Computed values

[RPA@PBEsol] Al3AgNi2 (P3m1, #156) (remark: doubtful: it includes the strain energy of another functional's geometry): enthalpy of formation = -0.2 eV/atom
[SevenNet-0 (machine-learned potential)] Ag5Y (C2/m, #12): atomic volume = 20 Å³/atom
[PBEsol] Mg3Mn3Se2Te4 (Cm, #8): hole eff. mass (directional harmonic avg.) = 0.352 m₀, max. atomic spin moment m_s = 4.283 μ_B
[MACE-MPA-0 (machine-learned potential)] AgTa3 (Cmmm, #65), 8 GPa: atomic volume = 17 Å³/atom